Simulation summary

DFT-r2SCAN predicts that B diffusion along the coincidence interface of Ru(0001) with β-Si3N4(0001) (25:3 supercell match, relative rotation 30°, with the strain (2.6% and 2.6%) applied to Si3N4) (remark: this method missed its lab check; an idealized interface) has a segregation energy from its most stable site in bulk Ru (negative if bound) of -1.85 eV.

DFT-PBEsol predicts that the S-decorated (0001) Σ7 twist GB in HCP Ru (with 0.75 solute atoms per square nanometre) (remark: the same calculation in r2SCAN missed its lab check) has a segregation energy from its most stable site in bulk Ru (negative if bound) (most stable site) of -1.46 eV.

DFT-PBEsol predicts that Pd transport along the coincidence interface of Ru(0001) with TiN(111), Ti-terminated (16:13 supercell match, relative rotation 13.9°, with the strain (0.3% and 0.3%) applied to TiN) (remark: the same calculation in r2SCAN missed its lab check; an idealized interface) has a segregation energy from its most stable site in bulk Ru (negative if bound) of -0.61 eV.

DFT-r2SCAN predicts that Ti diffusion along the coincidence interface of Ru(0001) with Ta-terminated WC-type TaN(0001) (matched at 16:13 surface cells, rotated by 13.9°, TaN strained by 2.2% and 2.2%) (remark: this method missed its lab check; an idealized interface) has a segregation energy from its most stable site in bulk Ru (negative if bound) of -0.21 eV.